According to r²SCAN, ordered Ga0.75Al0.25P [#121] has a mean Bader effective charge QB of Ga of 0.91 e, a mean Bader effective charge QB of Al of 2.19 e and a mean Bader effective charge QB of P of -1.23 e.